Relaxed structures from a DFT study of Cr at the Σ7 (321)[-111] symmetric tilt grain boundary in bcc Mo

They can include metastable forms and reference structures, such as a clean host or a free molecule. Learned potentials proposed many of the starting structures, and made any amorphous part.

A periodic cell (CrMo149), relaxed in r2SCAN with the first 20 atoms held:
150
Lattice="7.2764 6.8065 0 -6.3669 6.8065 0 0 0 25.7458" pbc="T T T"
Mo -0.894 1.156 0.536
Mo -4.533 7.961 0.536
Mo -1.804 7.962 0.536
Mo 0.925 7.962 0.536
Mo 3.654 7.962 0.536
Mo -1.869 3.673 0.943
Mo 0.859 3.672 0.943
Mo 3.588 3.673 0.943
Mo -0.05 10.479 0.943
Mo 2.678 10.479 0.943
Mo 0.036 1.312 23.963
Mo -3.602 8.119 23.963
Mo -0.873 8.119 23.963
Mo 1.855 8.119 23.963
Mo 4.584 8.119 23.963
Mo -2.767 5.698 24.999
Mo -0.039 5.698 24.999
Mo 2.69 5.698 24.999
Mo 5.419 5.698 24.999
Mo 1.78 12.504 24.999
Mo -5.473 6.001 2.046
Mo -2.744 6.001 2.046
Mo -0.016 6.001 2.046
Mo 2.713 6.001 2.046
Mo 5.442 6.001 2.046
Mo -0.019 1.691 2.899
Mo -3.657 8.497 2.899
Mo -0.929 8.497 2.899
Mo 1.8 8.497 2.899
Mo 4.529 8.497 2.899
Mo -3.647 4.077 3.64
Mo -0.918 4.077 3.639
Mo 1.811 4.077 3.639
Mo -1.828 10.883 3.639
Mo 0.901 10.884 3.64
Mo -4.575 6.514 4.542
Mo -1.847 6.514 4.542
Mo 0.882 6.514 4.542
Mo 3.611 6.513 4.542
Mo 6.339 6.513 4.542
Mo -1.845 2.149 5.377
Mo 0.884 2.149 5.378
Mo -2.755 8.956 5.378
Mo -0.026 8.956 5.377
Mo 2.703 8.956 5.377
Mo -2.745 4.569 6.197
Mo -0.016 4.569 6.196
Mo 2.713 4.569 6.197
Mo -0.925 11.375 6.197
Mo 1.803 11.375 6.197
Mo -0.019 0.206 7.056
Mo -3.658 7.012 7.056
Mo -0.93 7.012 7.056
Mo 1.799 7.012 7.055
Mo 4.529 7.012 7.055
Mo -0.929 2.633 7.924
Mo 1.799 2.633 7.925
Mo -1.84 9.44 7.925
Mo 0.889 9.439 7.924
Mo 3.618 9.44 7.924
Mo -4.56 5.045 8.707
Mo -1.832 5.045 8.707
Mo 0.896 5.045 8.706
Mo 3.625 5.045 8.706
Mo -0.013 11.852 8.707
Mo -5.464 7.513 9.573
Mo -2.737 7.514 9.573
Mo -0.008 7.514 9.571
Mo 2.721 7.512 9.569
Mo 5.45 7.512 9.569
Mo -2.731 3.085 10.536
Mo -0.002 3.084 10.538
Mo 2.727 3.084 10.541
Mo -0.912 9.892 10.537
Mo 1.817 9.891 10.535
Mo -3.68 5.497 11.102
Mo -0.953 5.496 11.101
Mo 1.775 5.497 11.098
Mo 4.505 5.498 11.099
Mo 0.869 12.303 11.103
Mo -0.882 1.118 12.13
Mo -4.52 7.924 12.141
Mo -1.786 7.929 12.135
Mo 0.941 7.924 12.129
Mo 3.667 7.923 12.128
Mo -2.754 5.675 13.424
Mo -0.025 5.669 13.423
Mo 2.702 5.66 13.42
Mo 5.435 5.666 13.417
Mo 1.801 12.485 13.423
Mo -1.778 3.146 13.82
Mo 0.961 3.143 13.839
Mo -2.688 9.952 13.843
Mo 0.04 9.958 13.821
Mo 2.77 9.957 13.815
Mo -1.826 7.639 14.935
Mo 0.912 7.624 14.922
Mo 3.643 7.618 14.92
Mo 6.379 7.621 14.925
Mo -4.517 7.657 14.952
Mo -3.626 5.127 15.776
Mo -0.893 5.12 15.776
Mo 1.845 5.079 15.777
Mo 4.547 5.102 15.774
Mo 0.921 11.93 15.773
Mo 0.026 2.735 16.514
Cr 2.723 2.739 16.528
Mo -0.937 9.544 16.515
Mo 1.818 9.543 16.509
Mo 4.55 9.542 16.51
Mo -5.425 7.117 17.411
Mo -2.711 7.121 17.41
Mo 0.022 7.101 17.408
Mo 2.749 7.098 17.406
Mo 5.478 7.104 17.409
Mo 3.65 4.647 18.234
Mo -1.798 4.66 18.245
Mo 0.938 4.651 18.24
Mo 0.018 11.47 18.244
Mo 2.749 11.47 18.246
Mo 1.839 2.246 19.041
Mo -0.896 2.241 19.061
Mo 0.918 9.049 19.059
Mo 3.648 9.047 19.061
Mo -1.817 9.05 19.051
Mo -3.623 6.608 19.92
Mo -0.894 6.603 19.918
Mo 1.834 6.603 19.919
Mo 4.561 6.605 19.92
Mo 0.925 13.414 19.92
Mo -2.712 4.175 20.79
Mo 0.018 4.174 20.788
Mo 2.744 4.175 20.787
Mo -0.896 10.982 20.786
Mo 1.834 10.982 20.789
Mo 0.917 1.766 21.57
Mo -2.723 8.572 21.569
Mo 0.004 8.573 21.568
Mo 2.735 8.572 21.57
Mo 5.464 8.572 21.571
Mo -4.546 6.103 22.434
Mo -1.817 6.102 22.434
Mo 0.911 6.102 22.434
Mo 3.64 6.102 22.433
Mo 6.369 6.103 22.433
Mo -0.916 3.726 23.404
Mo 1.812 3.725 23.404
Mo -1.826 10.533 23.404
Mo 0.902 10.533 23.403
Mo 3.631 10.533 23.404

A periodic cell (CrMo149, net moment 2.1 μB), relaxed in r2SCAN with the first 20 atoms held:
150
Lattice="7.2764 6.8065 0 -6.3669 6.8065 0 0 0 25.7458" pbc="T T T"
Mo -0.894 1.156 0.536
Mo -4.533 7.961 0.536
Mo -1.804 7.962 0.536
Mo 0.925 7.962 0.536
Mo 3.654 7.962 0.536
Mo -1.869 3.673 0.943
Mo 0.859 3.672 0.943
Mo 3.588 3.673 0.943
Mo -0.05 10.479 0.943
Mo 2.678 10.479 0.943
Mo 0.036 1.312 23.963
Mo -3.602 8.119 23.963
Mo -0.873 8.119 23.963
Mo 1.855 8.119 23.963
Mo 4.584 8.119 23.963
Mo -2.767 5.698 24.999
Mo -0.039 5.698 24.999
Mo 2.69 5.698 24.999
Mo 5.419 5.698 24.999
Mo 1.78 12.504 24.999
Mo -5.474 5.999 2.044
Mo -2.745 5.999 2.044
Mo -0.016 5.998 2.044
Mo 2.713 5.999 2.043
Mo 5.441 5.999 2.045
Mo -0.02 1.688 2.897
Mo -3.658 8.494 2.898
Mo -0.93 8.494 2.897
Mo 1.799 8.493 2.898
Mo 4.528 8.493 2.898
Mo -3.648 4.073 3.636
Mo -0.92 4.074 3.637
Mo 1.809 4.073 3.637
Mo -1.829 10.88 3.637
Mo 0.9 10.88 3.637
Mo -4.577 6.509 4.539
Mo -1.849 6.508 4.539
Mo 0.88 6.509 4.538
Mo 3.608 6.508 4.538
Mo 6.338 6.508 4.538
Mo -1.847 2.144 5.374
Mo 0.882 2.144 5.373
Mo -2.757 8.95 5.374
Mo -0.028 8.95 5.373
Mo 2.701 8.95 5.374
Mo -2.747 4.562 6.193
Mo -0.018 4.562 6.193
Mo 2.71 4.562 6.192
Mo -0.928 11.37 6.192
Mo 1.801 11.368 6.192
Mo -0.932 7.004 7.05
Mo 1.796 7.005 7.05
Mo 4.526 7.005 7.05
Mo -0.022 0.2 7.051
Mo -3.659 7.005 7.052
Mo -0.932 2.624 7.918
Mo 1.797 2.625 7.921
Mo -1.842 9.432 7.918
Mo 0.885 9.432 7.917
Mo 3.615 9.431 7.919
Mo -4.564 5.035 8.701
Mo -1.836 5.035 8.702
Mo 0.893 5.036 8.704
Mo 3.62 5.036 8.699
Mo -0.016 11.844 8.701
Mo -5.468 7.503 9.565
Mo -2.737 7.501 9.565
Mo -0.011 7.502 9.563
Mo 2.715 7.504 9.563
Mo 5.445 7.503 9.564
Mo -2.733 3.074 10.531
Mo -0.009 3.073 10.528
Mo 2.728 3.072 10.531
Mo -0.915 9.884 10.523
Mo 1.814 9.879 10.526
Mo -3.687 5.483 11.095
Mo -0.958 5.49 11.099
Mo 1.773 5.481 11.101
Mo 4.495 5.487 11.09
Mo 0.864 12.293 11.096
Mo -0.888 1.103 12.122
Mo -4.522 7.919 12.115
Mo -1.8 7.91 12.117
Mo 0.925 7.926 12.119
Mo 3.66 7.911 12.123
Mo 5.417 5.627 13.412
Mo -2.753 5.673 13.413
Mo -0.023 5.679 13.415
Mo 2.691 5.712 13.418
Mo 1.791 12.489 13.413
Cr -2.717 9.962 13.744
Mo -1.764 3.144 13.809
Mo 0.889 3.174 13.791
Mo 0.092 9.942 13.823
Mo 2.758 9.967 13.801
Mo -1.803 7.62 14.922
Mo 0.924 7.633 14.926
Mo 3.652 7.631 14.917
Mo 6.376 7.621 14.908
Mo -4.52 7.664 14.894
Mo -3.627 5.129 15.765
Mo -0.899 5.132 15.77
Mo 1.838 5.126 15.769
Mo 4.558 5.124 15.769
Mo 0.927 11.937 15.767
Mo 0.007 2.742 16.505
Mo 2.737 2.743 16.515
Mo 1.828 9.55 16.516
Mo 4.555 9.549 16.506
Mo -0.908 9.552 16.507
Mo -5.433 7.113 17.402
Mo -2.705 7.113 17.405
Mo 0.026 7.11 17.414
Mo 2.754 7.112 17.412
Mo 5.484 7.111 17.408
Mo -1.799 4.669 18.244
Mo 0.931 4.67 18.242
Mo 3.66 4.67 18.249
Mo 0.022 11.476 18.244
Mo 2.751 11.477 18.245
Mo -0.897 2.25 19.061
Mo 1.832 2.248 19.061
Mo -1.805 9.056 19.063
Mo 0.921 9.055 19.062
Mo 3.652 9.054 19.065
Mo -3.623 6.614 19.918
Mo -0.895 6.61 19.923
Mo 1.834 6.611 19.924
Mo 4.565 6.611 19.921
Mo 0.926 13.419 19.92
Mo -2.712 4.181 20.79
Mo 0.016 4.179 20.79
Mo 2.745 4.18 20.789
Mo -0.892 10.987 20.791
Mo 1.836 10.988 20.789
Mo 0.916 1.769 21.573
Mo -2.723 8.576 21.572
Mo 0.007 8.577 21.573
Mo 2.736 8.576 21.573
Mo 5.465 8.576 21.572
Mo -4.545 6.105 22.435
Mo -1.817 6.105 22.434
Mo 0.912 6.105 22.436
Mo 3.64 6.105 22.435
Mo 6.37 6.105 22.435
Mo -0.916 3.728 23.404
Mo 1.812 3.727 23.405
Mo -1.826 10.534 23.405
Mo 0.903 10.534 23.406
Mo 3.632 10.534 23.405

A slab (CrMo149, net moment 3.2 μB), relaxed in r2SCAN with the first 20 atoms held:
150
Lattice="7.2764 6.8065 0 -6.3669 6.8065 0 0 0 37.22" pbc="T T F"
Mo 0.014 1.483 17.141
Mo -3.624 8.29 17.141
Mo -0.895 8.29 17.141
Mo 1.833 8.29 17.141
Mo 4.562 8.29 17.141
Mo -2.746 5.765 18.059
Mo -0.018 5.765 18.059
Mo 2.711 5.765 18.059
Mo 5.44 5.765 18.059
Mo 1.801 12.571 18.059
Mo -0.871 1.008 19.441
Mo -4.51 7.814 19.441
Mo -1.781 7.814 19.441
Mo 0.948 7.814 19.441
Mo 3.676 7.814 19.441
Mo -1.858 3.556 19.504
Mo 0.871 3.555 19.504
Mo 3.599 3.556 19.504
Mo -0.039 10.362 19.504
Mo 2.69 10.362 19.504
Cr 2.694 5.797 6.414
Mo -2.734 5.768 6.509
Mo -0.09 5.788 6.505
Mo 5.524 5.771 6.501
Mo 1.81 12.569 6.507
Mo -0.035 10.184 7.242
Mo 2.689 10.185 7.246
Mo -1.846 3.373 7.25
Mo 0.904 3.41 7.262
Mo -2.733 10.145 7.251
Mo -0.889 0.951 7.955
Mo 0.93 7.721 7.965
Mo -4.543 7.751 7.954
Mo -1.822 7.775 7.961
Mo 3.67 7.783 7.974
Mo -3.599 5.327 8.831
Mo -0.887 5.325 8.825
Mo 4.558 5.334 8.788
Mo 0.947 12.132 8.831
Mo 1.83 5.323 8.856
Mo -2.693 2.887 9.652
Mo 0.035 2.888 9.654
Mo 2.775 2.9 9.652
Mo -0.865 9.708 9.657
Mo 1.856 9.703 9.657
Mo -5.422 7.271 10.504
Mo -2.699 7.278 10.503
Mo 0.024 7.28 10.501
Mo 2.759 7.267 10.498
Mo 5.489 7.267 10.502
Mo -1.806 4.831 11.374
Mo 0.927 4.831 11.351
Mo 3.658 4.831 11.367
Mo 0.007 11.638 11.365
Mo 2.741 11.635 11.373
Mo -0.899 2.406 12.194
Mo 1.829 2.406 12.2
Mo -1.811 9.209 12.204
Mo 0.92 9.207 12.201
Mo 3.647 9.203 12.197
Mo -3.631 6.779 13.043
Mo -0.9 6.773 13.034
Mo 1.826 6.777 13.033
Mo 4.555 6.779 13.038
Mo 0.918 13.585 13.039
Mo -2.715 4.347 13.894
Mo 0.014 4.346 13.902
Mo 2.739 4.347 13.888
Mo -0.895 11.154 13.893
Mo 1.833 11.152 13.892
Mo 0.918 1.926 14.705
Mo -2.718 8.732 14.704
Mo 0.01 8.732 14.705
Mo 2.739 8.733 14.705
Mo 5.465 8.732 14.706
Mo -4.547 6.284 15.544
Mo -1.819 6.285 15.545
Mo 0.911 6.284 15.543
Mo 3.638 6.284 15.542
Mo 6.368 6.284 15.542
Mo -0.894 3.863 16.47
Mo 1.836 3.863 16.478
Mo -1.805 10.671 16.473
Mo 0.924 10.67 16.473
Mo 3.653 10.67 16.474
Mo -2.748 5.81 20.867
Mo -0.019 5.81 20.866
Mo 2.709 5.81 20.866
Mo 5.438 5.81 20.866
Mo 1.8 12.616 20.866
Mo 0.006 1.531 21.752
Mo -3.632 8.337 21.752
Mo -0.903 8.337 21.752
Mo 1.826 8.337 21.752
Mo 4.554 8.337 21.752
Mo -3.627 3.906 22.44
Mo -0.898 3.906 22.44
Mo 1.83 3.906 22.44
Mo -1.808 10.713 22.44
Mo 0.921 10.712 22.44
Mo -4.56 6.332 23.366
Mo -1.832 6.332 23.366
Mo 0.897 6.332 23.366
Mo 3.626 6.332 23.366
Mo 6.355 6.332 23.366
Mo -1.829 1.971 24.19
Mo 0.9 1.971 24.19
Mo -2.738 8.777 24.19
Mo -0.009 8.777 24.19
Mo 2.719 8.777 24.19
Mo -2.732 4.385 25.006
Mo -0.003 4.386 25.006
Mo 2.726 4.385 25.006
Mo -0.913 11.192 25.006
Mo 1.816 11.192 25.006
Mo -0.005 0.011 25.859
Mo -3.643 6.817 25.859
Mo -0.915 6.817 25.859
Mo 1.814 6.817 25.859
Mo 4.542 6.818 25.859
Mo -0.893 2.453 26.722
Mo 1.835 2.454 26.722
Mo -1.803 9.26 26.722
Mo 0.926 9.26 26.722
Mo 3.655 9.26 26.722
Mo -4.522 4.879 27.568
Mo -1.794 4.879 27.568
Mo 0.935 4.879 27.568
Mo 3.664 4.879 27.568
Mo 0.026 11.685 27.568
Mo -5.438 7.314 28.402
Mo -2.709 7.314 28.402
Mo 0.019 7.314 28.402
Mo 2.748 7.314 28.402
Mo 5.477 7.314 28.402
Mo -2.733 2.934 29.271
Mo -0.004 2.933 29.271
Mo 2.725 2.934 29.27
Mo -0.914 9.74 29.27
Mo 1.815 9.74 29.27
Mo -3.693 5.359 29.975
Mo -0.964 5.359 29.975
Mo 1.765 5.359 29.975
Mo 4.493 5.359 29.975
Mo 0.855 12.165 29.975
Mo -4.573 7.757 30.719
Mo -1.845 7.756 30.719
Mo 0.884 7.757 30.719
Mo 3.612 7.756 30.719
Mo 6.341 7.757 30.719

A slab (CrMo149, net moment 2 μB), relaxed in r2SCAN with the first 20 atoms held:
150
Lattice="7.2764 6.8065 0 -6.3669 6.8065 0 0 0 37.22" pbc="T T F"
Mo 0.014 1.483 17.141
Mo -3.624 8.29 17.141
Mo -0.895 8.29 17.141
Mo 1.833 8.29 17.141
Mo 4.562 8.29 17.141
Mo -2.746 5.765 18.059
Mo -0.018 5.765 18.059
Mo 2.711 5.765 18.059
Mo 5.44 5.765 18.059
Mo 1.801 12.571 18.059
Mo -0.871 1.008 19.441
Mo -4.51 7.814 19.441
Mo -1.781 7.814 19.441
Mo 0.948 7.814 19.441
Mo 3.676 7.814 19.441
Mo -1.858 3.556 19.504
Mo 0.871 3.555 19.504
Mo 3.599 3.556 19.504
Mo -0.039 10.362 19.504
Mo 2.69 10.362 19.504
Mo -2.734 5.775 6.503
Mo -0.006 5.775 6.503
Mo 2.723 5.775 6.503
Mo 5.452 5.775 6.503
Mo 1.813 12.581 6.503
Mo -1.853 3.375 7.245
Mo 0.876 3.375 7.245
Mo 3.605 3.375 7.245
Mo -0.033 10.182 7.245
Mo 2.695 10.182 7.245
Mo -4.537 7.758 7.955
Mo -1.808 7.758 7.955
Mo 0.921 7.758 7.955
Mo 3.649 7.758 7.955
Mo 6.378 7.758 7.955
Mo -3.6 5.329 8.82
Mo -0.872 5.329 8.82
Mo 1.857 5.329 8.82
Mo 4.586 5.329 8.82
Mo 0.947 12.135 8.82
Mo -2.687 2.898 9.653
Mo 0.042 2.898 9.653
Mo 2.77 2.898 9.653
Mo -0.868 9.704 9.653
Mo 1.861 9.704 9.653
Mo -5.423 7.271 10.501
Mo -2.695 7.271 10.501
Mo 0.034 7.271 10.501
Mo 2.762 7.271 10.501
Mo 5.491 7.271 10.501
Mo -1.807 4.832 11.369
Mo 0.922 4.832 11.369
Mo 3.651 4.832 11.369
Mo 0.012 11.638 11.369
Mo 2.741 11.638 11.369
Mo -0.898 2.402 12.2
Mo 1.83 2.402 12.2
Mo -1.808 9.209 12.2
Mo 0.921 9.209 12.2
Mo 3.649 9.209 12.2
Mo -3.63 6.78 13.039
Mo -0.901 6.78 13.039
Mo 1.827 6.78 13.039
Mo 4.556 6.78 13.039
Mo 0.918 13.586 13.039
Mo -2.714 4.348 13.892
Mo 0.015 4.348 13.892
Mo 2.744 4.348 13.891
Mo -0.895 11.154 13.891
Mo 1.834 11.154 13.892
Mo 0.92 1.928 14.705
Mo -2.718 8.734 14.705
Mo 0.011 8.734 14.705
Mo 2.739 8.734 14.705
Mo 5.468 8.734 14.705
Mo -4.545 6.285 15.543
Mo -1.817 6.285 15.542
Mo 0.912 6.285 15.542
Mo 3.64 6.285 15.542
Mo 6.369 6.285 15.542
Mo -0.895 3.864 16.474
Mo 1.834 3.864 16.474
Mo -1.804 10.671 16.473
Mo 0.924 10.671 16.473
Mo 3.653 10.671 16.473
Mo -2.748 5.81 20.866
Mo -0.021 5.81 20.866
Mo 2.709 5.809 20.865
Mo 5.437 5.809 20.866
Mo 1.8 12.617 20.866
Mo 0.007 1.529 21.752
Mo -3.633 8.336 21.753
Mo -0.903 8.336 21.752
Mo 1.826 8.336 21.752
Mo 4.555 8.336 21.752
Mo -3.626 3.906 22.441
Mo -0.898 3.906 22.438
Mo 1.83 3.905 22.433
Mo -1.809 10.712 22.442
Mo 0.923 10.712 22.439
Mo -4.558 6.33 23.366
Mo -1.831 6.332 23.366
Mo 0.9 6.329 23.369
Mo 3.627 6.331 23.368
Mo 6.356 6.331 23.366
Mo -1.828 1.969 24.192
Mo 0.9 1.973 24.193
Mo -2.736 8.779 24.191
Mo -0.008 8.779 24.188
Mo 2.722 8.776 24.19
Mo -2.727 4.384 25.006
Mo 0 4.387 25.006
Mo 2.73 4.386 25.014
Mo -0.907 11.191 25.002
Mo 1.815 11.192 25.01
Mo -0.003 0.009 25.856
Mo -3.641 6.817 25.858
Mo -0.912 6.82 25.86
Mo 1.813 6.824 25.858
Mo 4.542 6.815 25.859
Mo 1.831 2.45 26.72
Mo -0.893 2.453 26.723
Mo -1.797 9.261 26.723
Mo 0.932 9.258 26.721
Mo 3.657 9.263 26.721
Mo 3.66 4.87 27.536
Mo -4.519 4.881 27.562
Mo -1.792 4.882 27.568
Mo 0.936 4.881 27.57
Mo 0.012 11.689 27.583
Mo -5.433 7.317 28.401
Mo -2.704 7.315 28.401
Mo 0.026 7.32 28.398
Mo 2.767 7.297 28.412
Mo 5.483 7.321 28.389
Mo 2.734 2.957 29.249
Mo -2.737 2.939 29.279
Mo -0.001 2.937 29.27
Mo -0.907 9.726 29.264
Mo 1.82 9.743 29.269
Mo -3.7 5.367 29.98
Mo -0.95 5.359 29.974
Mo 1.743 5.366 29.975
Cr 4.5 5.359 29.969
Mo 0.897 12.154 29.971
Mo 6.311 7.731 30.69
Mo -4.574 7.769 30.707
Mo -1.836 7.754 30.709
Mo 0.905 7.768 30.722
Mo 3.593 7.786 30.723

A slab (CrMo149), relaxed in r2SCAN with the first 20 atoms held:
150
Lattice="7.2764 6.8065 0 -6.3669 6.8065 0 0 0 37.22" pbc="T T F"
Mo 0.014 1.483 17.141
Mo -3.624 8.29 17.141
Mo -0.895 8.29 17.141
Mo 1.833 8.29 17.141
Mo 4.562 8.29 17.141
Mo -2.746 5.765 18.059
Mo -0.018 5.765 18.059
Mo 2.711 5.765 18.059
Mo 5.44 5.765 18.059
Mo 1.801 12.571 18.059
Mo -0.871 1.008 19.441
Mo -4.51 7.814 19.441
Mo -1.781 7.814 19.441
Mo 0.948 7.814 19.441
Mo 3.676 7.814 19.441
Mo -1.858 3.556 19.504
Mo 0.871 3.555 19.504
Mo 3.599 3.556 19.504
Mo -0.039 10.362 19.504
Mo 2.69 10.362 19.504
Mo -2.734 5.774 6.503
Mo -0.006 5.774 6.503
Mo 2.723 5.774 6.503
Mo 5.452 5.774 6.503
Mo 1.813 12.581 6.503
Mo -1.852 3.375 7.245
Mo 0.876 3.375 7.245
Mo 3.605 3.375 7.245
Mo -0.033 10.182 7.245
Mo 2.695 10.182 7.245
Mo -4.537 7.757 7.955
Mo -1.808 7.758 7.955
Mo 0.921 7.758 7.955
Mo 3.649 7.758 7.955
Mo 6.378 7.758 7.955
Mo -3.6 5.329 8.82
Mo -0.872 5.329 8.82
Mo 1.857 5.329 8.82
Mo 4.586 5.329 8.82
Mo 0.947 12.135 8.82
Mo -2.687 2.898 9.653
Mo 0.042 2.897 9.653
Mo 2.77 2.898 9.653
Mo -0.868 9.704 9.653
Mo 1.861 9.704 9.653
Mo -5.423 7.271 10.501
Mo -2.695 7.271 10.501
Mo 0.034 7.271 10.501
Mo 2.763 7.271 10.501
Mo 5.491 7.271 10.501
Mo -1.807 4.832 11.369
Mo 0.922 4.832 11.369
Mo 3.651 4.832 11.369
Mo 0.012 11.638 11.369
Mo 2.741 11.638 11.369
Mo -0.898 2.402 12.2
Mo 1.83 2.402 12.2
Mo -1.808 9.209 12.2
Mo 0.921 9.209 12.2
Mo 3.65 9.209 12.2
Mo -3.63 6.78 13.039
Mo -0.901 6.78 13.039
Mo 1.827 6.78 13.039
Mo 4.556 6.78 13.039
Mo 0.918 13.586 13.039
Mo -2.714 4.348 13.892
Mo 0.015 4.348 13.892
Mo 2.744 4.348 13.891
Mo -0.895 11.154 13.891
Mo 1.834 11.154 13.891
Mo 0.92 1.928 14.705
Mo -2.718 8.734 14.705
Mo 0.011 8.734 14.705
Mo 2.739 8.734 14.705
Mo 5.468 8.734 14.705
Mo -4.545 6.285 15.542
Mo -1.817 6.285 15.543
Mo 0.912 6.285 15.542
Mo 3.64 6.285 15.543
Mo 6.369 6.285 15.542
Mo -0.895 3.864 16.474
Mo 1.834 3.864 16.473
Mo -1.804 10.671 16.473
Mo 0.924 10.671 16.473
Mo 3.653 10.671 16.474
Mo -2.749 5.811 20.867
Mo -0.022 5.81 20.867
Mo 2.707 5.811 20.867
Mo 5.436 5.81 20.866
Mo 1.798 12.617 20.866
Mo 0.005 1.532 21.752
Mo -3.633 8.337 21.753
Mo -0.905 8.338 21.752
Mo 1.823 8.338 21.752
Mo 4.553 8.338 21.752
Mo -3.629 3.908 22.44
Mo -0.899 3.907 22.44
Mo 1.829 3.907 22.44
Mo -1.81 10.713 22.439
Mo 0.919 10.713 22.439
Mo -4.561 6.333 23.365
Mo -1.835 6.332 23.368
Mo 0.892 6.333 23.37
Mo 3.623 6.333 23.365
Mo 6.353 6.332 23.365
Mo -1.831 1.972 24.188
Mo 0.899 1.97 24.19
Mo -2.74 8.776 24.193
Mo -0.014 8.779 24.191
Mo 2.717 8.779 24.188
Mo -2.734 4.389 25.005
Mo -0.005 4.384 25.008
Mo 2.724 4.384 25.004
Mo -0.915 11.193 25.002
Mo 1.815 11.194 25.003
Mo -0.004 0.013 25.854
Mo -3.637 6.824 25.871
Mo -0.929 6.823 25.87
Mo 1.808 6.821 25.857
Mo 4.54 6.819 25.854
Mo 1.845 2.441 26.724
Mo -0.894 2.453 26.717
Mo -1.815 9.241 26.732
Mo 0.921 9.262 26.717
Mo 3.653 9.262 26.718
Mo -4.515 4.895 27.559
Mo -1.808 4.902 27.563
Mo 0.928 4.881 27.56
Mo 3.658 4.878 27.558
Mo 0.022 11.685 27.559
Mo -5.41 7.313 28.388
Cr -2.701 7.313 28.414
Mo -0.009 7.315 28.392
Mo 2.742 7.314 28.392
Mo 5.478 7.314 28.389
Mo 2.731 2.919 29.238
Mo -0.928 9.741 29.241
Mo -2.739 2.932 29.26
Mo -0.009 2.942 29.255
Mo 1.81 9.74 29.259
Mo -3.687 5.373 29.942
Mo -0.985 5.363 29.944
Mo 1.753 5.366 29.961
Mo 4.486 5.36 29.96
Mo 0.853 12.163 29.962
Mo -1.918 7.74 30.624
Mo -4.563 7.755 30.689
Mo 0.883 7.756 30.696
Mo 3.605 7.754 30.706
Mo 6.349 7.753 30.694
